Simulation summary

Q: What does DFT-HSE06 give for Zr4GaGeC2 (space group P-6m2)?
A: The ΔE_f is -0.92 eV/atom.

Q: What does DFT-PBEsol give for ordered Mg2Sn0.25Ge0.75 (space group Pm-3m)?
A: The K_0 is 51 GPa.

Q: What does rVV10 give for ordered AlTe0.25Se0.5S0.25 (space group Pm)?
A: The m_e* is 0.40 m_0.

Task: estimate the GW (G₀W₀@HSE06) result for BaSr2BPO3 (space group P63mc).
Answer: calculated E_g 3.79 eV

Task: estimate the PET-OMat-S (machine-learned potential) result for Y2CoSn3 (space group Cm).
Answer: ΔE_f -0.51 eV/atom

Task: estimate the DFT-r2SCAN result for CsIrS2 (space group P-3m1).
Answer: m_e* 0.62 m_0

Q: What does DFT (LDA) give for Rb3LaBr6 (space group R-3)?
A: The ΔE_f is -2.10 eV/atom.

Task: estimate the OFR2 result for Pt3Pd3Ge2Si (space group Amm2).
Answer: average volume per atom 14.7 Å^3/atom